Simulation summary

We ran HSE06 with spin–orbit coupling on n-type carriers in kesterite-type Cu2ZnSnSe4 and found that its largest ratio of power factor to scattering time at 300 K is 3.5 ×10¹⁰ W/(m K² s), its largest ratio of power factor to scattering time at 600 K is 12 ×10¹⁰ W/(m K² s) and its largest ratio of power factor to scattering time at 900 K is 22 ×10¹⁰ W/(m K² s). When O3-type KCrO2 is calculated with r²SCAN+U, the high-frequency edge of the phonon DOS is 623 cm^-1, the centroid of the phonon DOS is 342 cm^-1, the Debye characteristic temperature from the first moment of the phonon spectrum is 657 K, the maximum phonon gap is 14 cm^-1, the zero-point energy correction is 63.7 meV/atom and the cV(298 K) is 0.636 J g⁻¹ K⁻¹. When SrCu(SO4)2 (P-1) (T = 300 K) is calculated with r2SCAN meta-GGA, the lattice thermal conductivity along the a axis within a single 100 nm grain is 2.3 W m-1 K-1, the grain-interior phonon thermal conductivity parallel to b at 100 nm grain size is 1.6 W m-1 K-1 and the intragrain lattice thermal conductivity along c for a grain size of 100 nm is 1.3 W m-1 K-1. We ran r2SCAN meta-GGA on KNa2GaO3 (Pnma) and found that its vibrational frequency with the highest IR intensity is 643 cm^-1, its IR intensity of the most intense mode is 444 km/mol, its sum of infrared (IR) band intensities is 2703 km/mol and its maximum polar-mode LO frequency ωLO is 761 cm^-1. When Ca11(CN2)2N6 (P42/mnm) is calculated with r2SCAN meta-GGA, the static dielectric constant ε0 is 15.5. When La2TiVO6 (P21/c) (T = 600 K) is calculated with r²SCAN+U, the a-axis lattice thermal conductivity is 2.8 W m-1 K-1, the LTC along the b-axis is 2.3 W m-1 K-1 and the κ_lat (c axis) is 2.9 W m-1 K-1. When CdGeN2 (I-42d) (T = 300 K) is calculated with r2SCAN meta-GGA, the third- to second-order force ratio F3/F2 in percent at classical thermal displacements is 15, the four-phonon percentage of the total scattering rate of heat-carrying phonons is 5 and the percentage contribution of tunneling to thermal conductivity is 1. When p-type conduction in K3(B12H12)Br (R-3m) is calculated with HSE06 with spin–orbit coupling, the largest ratio of power factor to scattering time at 300 K is 10 ×10¹⁰ W/(m K² s), the largest ratio of power factor to scattering time at 600 K is 10 ×10¹⁰ W/(m K² s) and the largest ratio of power factor to scattering time at 900 K is 9.2 ×10¹⁰ W/(m K² s).